DFT results

formula	space group	system	method	remark	result
aqueous-phase reaction [Zn(H2O)6]²⁺ + C4H13N3 → [Zn(C4H13N3)(H2O)3]²⁺ + 3 H2O	-	ligand, in any protonation state: diethylenetriamine	PBE0-D3(BJ)/SMD//B3LYP-D4 with 12 explicit outer waters	the same calculation in ωB97M-V/SMD missed its lab check; the method's mean absolute error on like measurements is 3.3 log units	log K for binding at 25 °C 14.2
the reaction HCOOH* + O* → HCOO* + OH* on Ru(0001) precovered with 9.8 O per nm²	-	1.02 nm² cell	r²SCAN+rVV10//rev-vdW-DF2	the same calculation in rev-vdW-DF2 missed its lab check on clean surfaces' barriers; the saddle is mainly another motion than the bond's breaking	transition-state energy relative to the separately adsorbed products 0.84 eV; difference in gas-referenced transition-state energy between the covered and clean surfaces (covered − clean) 0.55 eV
amorphous In-Ga-Zn oxide (In:Ga:Zn = 2:1:2)	-	O atom (bonded to 1 Ga and 3 Zn; 2.92 Å from the defect) at an O vacancy (charge +2; the missing O was bonded to 3 In and 1 Zn; nearest metals Zn at 2.0 Å, In at 2.2 Å, In at 2.6 Å, Zn at 2.8 Å and In at 3.2 Å)	LAK on r²SCAN geometries	such values missed their lab check; a learned potential made the glass	C_Q(¹⁷O) 2.10 MHz
GaAl7N8	#8	Pt_i center, ordered alloy	HSE	a lower state may be missing; not converged with the cell's size; spin-orbit coupling matters here, and is left out; less sure for a partly filled d or f shell; a charge may not be stable; the host's gap may be too narrow; this method missed its lab check	transition level ε(0/-) measured from the VBM 4.46 eV; transition level ε(0/-) measured down from the CBM 0.77 eV
ZrCp(NMe2)3 adsorbed on hydroxylated rutile SnO2(110), with 4.7 terminal OH and 4.7 bridging OH per nm²	-	adsorbed without dissociation, 0.78/nm²	HSE06-D3//r²SCAN+rVV10	not checked against measurements; the gap nearly closes, so it's sensitive to the cell and method; depends on the slab's thickness; at best metastable, as a reacted form is lower in r2SCAN+rVV10	E_slab+ads − E_slab − E_ads,free -1.02 eV
S_N-doped cubic BN (F-43m) at 6.25% N-site occupancy (5.3×10^21 cm^-3)	-	periodically repeated neutral dopants, lattice constants fixed at the undoped r2SCAN values, no SOC	LAK on r²SCAN geometries	not checked against measurements; the Fermi level is uncertain	Fermi level relative to the conduction band minimum 0.987 eV
Si (silicon)	-	pair made of a substitutional Au impurity and vanadium at an interstitial site, charge +1, spin 1/2, about C2v symmetry, nucleus: Si with 4 Si at 2.33 to 2.42 Å and 1 V at 2.47 Å, 2.47 Å from the atom with the most spin, mean of 2 alike	HSE	the ground state is unsure; may be spin-contaminated; rough, as it's sensitive to the k-mesh; the isotropic part lacks core polarization	Fermi-contact hyperfine coupling a for silicon-29 48.2 MHz; anisotropic ²⁹Si hyperfine constant b (A∥ = a + 2b) 1.55 MHz
a 6-atom Re cluster on monolayer WS2	-	lowest form found, unreacted with the surface	HSE06+D3(BJ)//r²SCAN+rVV10	the same calculation in r2SCAN+rVV10 missed its lab check; rests on an intact structure that is metastable against reacting with the surface	ΔE of fission into supported clusters of size 4 and 2 5.25 eV
clean AlN(10-10)	-	ordered monolayer of the thiol C10H5F17S (R-SH → RS* + H*, R = 1H,1H,2H,2H-perfluorodecyl, H* on a surface anion), grafting density 2.16 molecules/nm², 1 per simulation cell	r²SCAN+rVV10 on rev-vdW-DF2 geometries	this kind of calculation missed its lab check; such changes were mostly too negative	change in work function after coating, taken as the vacuum-level step with band bending neglected -0.60 eV
m-zirconium oxide	-	nearest-neighbor La_Zr–Ti_Zr pair, charge -2, spin 1/2, about C1 symmetry, nucleus: O with 1 Ti at 2.02 Å and 2 Zr at 2.02 to 2.14 Å, 2.02 Å from the atom with the most spin	r²SCAN on HSE06 geometries	in a test radical the isotropic part was over 25% off the all-electron value	¹⁷O Fermi contact term 1.59 MHz; ¹⁷O dipolar hyperfine coupling T (A∥ = a_iso + 2T) -1.65 MHz
C	Fd-3m	Al on C's site next to interstitial C, charge -2, spin 1/2, about Cs symmetry, nucleus: C with 3 C at 1.32 to 1.44 Å and 1 Al at 2.04 Å, part of the defect, 1.32 Å from the atom with the most spin	HSE	-	smallest-magnitude principal component of the carbon-13 HFC tensor -23.1 MHz; ¹³C hyperfine tensor eigenvalue with the second-largest absolute value -24.0 MHz; principal ¹³C hyperfine coupling constant of largest magnitude -30.0 MHz; core-polarization contribution to the ¹³C isotropic hyperfine coupling constant 2.53 MHz
CH2CCH2 on SiCl-precovered (8.6 nm⁻²) Ni-terminated δ-Ni2Si(100), b<a<c	-	lateral cell area: 1.05 nm²	optB88-vdW//rev-vdW-DF2	the same calculation in rev-vdW-DF2 missed its lab check on clean surfaces; the layer has a lower arrangement that the search missed; it binds differently on the clean surface	change in adsorbate binding energy from the clean surface (positive = weakened, negative = strengthened) 1.31 eV
monoclinic hafnium dioxide	-	nearest-neighbor Nb_Hf–Vac_O pair, charge 0, spin 1/2, on the O site with 4 Hf at a mean 2.20 Å, about C1 symmetry, nucleus: Nb with 6 O at 2.04 to 2.24 Å, part of the defect and with the most spin	HSE	transition-metal guests' couplings missed their lab check; much of the isotropic part may be the PAW potential's error; the PAW potential put a test molecule's isotropic part far off; the orbital term is left out, and may be large	smallest-magnitude principal value of the ⁹³Nb hyperfine tensor -64.4 MHz; principal component of A(⁹³Nb) with the second-largest absolute value -99.2 MHz; ⁹³Nb principal hyperfine coupling constant of largest magnitude -359 MHz; A_iso,core(⁹³Nb) -46.0 MHz
surface reaction CH3CH2OH_ads → CH2CH2OH_ads + H_ads on Mo(110) with 3.6 × 10¹⁴ cm⁻² of preadsorbed PF3	-	lateral cell area: 1.12 nm²	r²SCAN+rVV10//rev-vdW-DF2	the same calculation in rev-vdW-DF2 missed its lab check on clean surfaces' barriers	Ea from the adsorbed reactant 0.55 eV; transition-state energy relative to the separately adsorbed products 1.27 eV; difference in gas-referenced transition-state energy between the covered and clean surfaces (covered − clean) -0.29 eV
α-cristobalite SiO2(101) with 4.9 single silanols per nm²	-	surface O atom (bonded to Si, and to Ga of the adsorbate; 0.4 Å below the adsorbate-free surface's top heavy atom) beside the adsorbed product of the step O-GaEt2* + NH3 → O-GaEt(NH2)* + C2H6 (earlier: GaEt3 binds at O-H and loses Et as C2H6), coverage 0.61 per nm²	r²SCAN on r²SCAN+rVV10 geometries	the product may have lower forms	ground-state q_Bader(O) -1.50 e; Bader charge of O with the core hole (hole charge included) -0.85 e
amorphous SiO_x network with stoichiometry x = 1.75 (represented by Si40O70)	-	reaction Si-Si + HBr → Si-Br + H-Si of one molecule with one Si-Si bond, at one 2.32 Å bond selected for low transition-state energy, attacked Si coordinated by 3 O and 1 Si, leaving Si by 3 O and 1 Si, its other bonds at 104°, 114° and 115° to the breaking bond	r²SCAN+rVV10	barely checked against measurements; the glass is a bond-switching model; other bonds change too; probably about 0.2 eV too low, to judge by coupled cluster on molecules	ETS (vs. free gas + empty glass) 0.76 eV; activation energy relative to the molecule's lowest-energy state next to the bond 1.18 eV